Computed values

DFT (r2SCAN) predicts that Ca4F6BrCl (space group No. 6) (remark: doubtful: it includes the strain energy of another functional's geometry) has an E_f of -3.8 eV atom⁻¹.